Computed values

We ran PBEsol ΔSCF on r2SCAN+rVV10 geometries on a C atom (in C2H5S; bonded to 3 H and C) of reacted EtSH (split into C2H5S (on Y) and H (on O)) on surface-fluorinated bixbyite Y2O3(111) (3.1 F_br/nm²) (at a coverage of 0.52/nm²) (remark: its lab check passed, but had no case like this; other products may be lower) and found that its core-level C 1s binding energy (from the vacuum level of the adsorbate-free surface, calibrated to one measured line) is 289.57 eV.
We ran r2SCAN+rVV10//rev-vdW-DF2 on Si3H8 adsorbed on Ru/Si-terminated CsCl-type RuSi(110) precovered with 7.2 Cl per nm² (0.97 nm² cell) (remark: the same calculation in rev-vdW-DF2 missed its lab check on clean surfaces; the surface itself rearranges; the layer rearranges into a higher form than its reference, and a lower one may exist; it may split as it lands) and found that its adsorption energy (negative if bound) is -2.23 eV.
We ran DD-PBE0 on HSE06 geometries on Si-site Hg in β-Si3N4 in P6_3/m, hexagonal (charge +1, spin 3/2, about C1 symmetry, nucleus: Si with 4 N at 1.71 to 1.74 Å, 3.66 Å from the atom with the most spin) (remark: the ground state is unsure; the isotropic part lacks core polarization) and found that its isotropic ²⁹Si hyperfine coupling a is 8.96 MHz and its axial ²⁹Si hyperfine coupling b (A∥ = a + 2b) is 0.16 MHz.
We ran rev-vdW-DF2 on CH3Br* dissociation to CH3* and Br* on the Mo/N termination of β-Mo2N(001) (remark: this method missed its lab check; a structure isn't fully relaxed) and found that its activation barrier from the adsorbed reactant is 0.32 eV and its energy of the transition state relative to the gas-phase reactant is -0.54 eV.
When an O atom (bonded to 3 Ga; 3.78 Å from the defect) at an O vacancy holding one H (charge -1; as H on metal; the missing O was bonded to 3 Ga; nearest metals Ga at 1.6 Å, In at 2.2 Å, Ga at 2.3 Å, Ga at 2.9 Å and Ga at 3.4 Å) in amorphous indium-gallium oxide (1:2 In:Ga) is calculated with r²SCAN (remark: not checked against measurements; a learned potential made the glass; metals trap two of the electrons, and in HSE06 such forms are almost never as stable as charge +1; without the cell's charged background, about 0.2 eV higher per unit of positive charge; with the core hole its sign may differ), the initial-state O 1s binding-energy shift (relative to its element's mean in the defect-free film) is 0.20 eV and the initial-state O 1s binding-energy shift (relative to the same atom without the defect) is -0.20 eV.
We ran binary-encounter-Bethe (BEB) theory on G0W0 levels//ωB97X-D3(BJ) on gaseous TiCl3(OH) (name: trichloro(hydroxo)titanium) (remark: not checked against measurements) and found that its peak total electron-impact ionization cross section is 15.4 Å² and its electron energy at the peak of the ionization cross section is 74 eV.
We ran PBEsol on HSE06 geometries on Re on Ga's site in β-Ga2O3 in C2/m (charge +1, spin 3/2, on the Ga site with 6 O at a mean 2.00 Å, about Cs symmetry, nucleus: Re with 6 O at 2.00 to 2.06 Å, part of the defect and with the most spin) (remark: transition-metal guests' couplings missed their lab check; the orbital term is left out, and may be large) and found that its axial ¹⁸⁷Re hyperfine coupling b (A∥ = a + 2b) is 8.77 MHz.
We ran r²SCAN on an O atom (neighbours In at 2.11 Å (which has 5 O), In at 2.21 Å (6 O), In at 2.36 Å (6 O), In at 2.45 Å (4 O); 3.62 Å from the defect) at an O vacancy holding one H (charge -1; as H on metal; the missing O was bonded to 1 In and 2 Ga; nearest metals Ga at 1.6 Å, In at 1.7 Å, Ga at 2.1 Å, In at 3.5 Å and In at 3.6 Å) in amorphous mixed oxide of indium, gallium and zinc in the atomic proportions 4:1:1 (remark: such values missed their lab check; a learned potential made the glass; it may ionize in a larger cell; metals trap two of the electrons, and in HSE06 such forms are almost never as stable as charge +1) and found that its quadrupole coupling C_Q of ¹⁷O is -1.76 MHz and its field-gradient asymmetry η is 0.61.
When the reaction Zr* + 4 F* + 3 H2(g) → Zr vacancy + ZrH3F(g) + 3 HF(g) at a top Zr atom (originally bonded to 6 F) on non-crystalline ZrF4 (simulation cell with a 1.39 nm² cross-section parallel to the surface) is calculated with rev-vdW-DF2//r2SCAN+rVV10 (remark: r2SCAN+rVV10 missed its lab check on which materials etch; one site of one small amorphous model), the overall reaction energy per atom removed is 9.39 eV.
When Al-site Sc in ordered In0.25Al0.75P in P-43m, cubic (chemically ordered alloy, elemental reservoirs (Δμ_i = 0 for all species)) is calculated with rev-vdW-DF2 with HSE06 band edges (remark: not checked against measurements), the formation energy with Fermi level in mid gap is -0.23 eV and the most stable charge with Fermi level in mid gap is 0.00 e.
We ran rev-vdW-DF2 on the reaction HCOOH* → HCOO* + H* on Ru(0001) precovered with 1.3 dmbd per nm² (1.59 nm² cell, dmbd: 2,3-dimethylbutadiene) (remark: this method missed its lab check on clean surfaces' barriers; any barrier to entering the layer is left out) and found that its energy of the transition state relative to the gas-phase reactant is -0.61 eV.
When a Ga atom (bonded to 4 O at 1.83 to 1.87 Å) (the higher in coupling of 2 such) in amorphous In-Ga-Zn oxide (In:Ga:Zn = 2:1:3) (defect-free, quenched sample 4) is calculated with r2SCAN with semicore states (remark: such values missed their lab check; a learned potential made the glass), the quadrupole coupling C_Q of ⁷¹Ga is 16.1 MHz.
When a Zn atom (bonded to 4 O at 1.91 to 2.12 Å) (the lower in coupling of 2 such) in amorphous Ga-Zn oxide (Ga:Zn = 1:2) (defect-free, quenched sample 7) is calculated with LAK on r2SCAN geometries (remark: such values missed their lab check; a learned potential made the glass), the quadrupole coupling C_Q of ⁶⁷Zn is -24.7 MHz.
We ran r2SCAN ΔSCF on r2SCAN+rVV10 geometries on a surface Si atom (bonded to 3 Si, and to Sb of the adsorbate; level with the adsorbate-free surface's top heavy atom) beside the adsorbed product of the step Si-H* + SbCl3 → Si-SbCl2* + HCl on H-covered Si(100)-p(2×1) with all dimers doubly occupied (one H per dimer Si) (at a coverage of 0.85/nm²) (remark: its lab check passed, but had no case like this; the product may have lower forms) and found that its initial-state part of the Si 2p3/2 shift (relative to the substrate's own line) is 0.21 eV.
We ran PBEsol on HSE06 geometries on Si on Al's site next to Zn on Al's site in alpha-Al2O3 in R-3c (charge +1, spin 1/2, about C1 symmetry, nucleus: O with 3 Al at 1.87 to 1.94 Å and 1 Zn at 2.06 Å, 2.56 Å from the atom with the most spin) and found that its isotropic ¹⁷O hyperfine coupling a is -17.7 MHz, its axial ¹⁷O hyperfine coupling b (A∥ = a + 2b) is -26.3 MHz, its quadrupole coupling eQVzz/h of ¹⁷O is -3.00 MHz and its net spin on the atom (in its Voronoi cell) is 0.163 electrons.
We ran DD-PBE0 on HSE06 geometries on S on O's site in HfZrO4 in Pc (polar orthorhombic phase, Hf and Zr in alternate (001) planes, charge +1, spin 1/2, on the O site with 2 Hf and 1 Zr at a mean 2.11 Å, about C1 symmetry, nucleus: Hf with 6 O at 2.03 to 2.25 Å and 1 S at 2.37 Å, 2.37 Å from the atom with the most spin) (remark: this charge is never the stable one) and found that its net spin on the atom (in its Voronoi cell) is -0.009 electrons.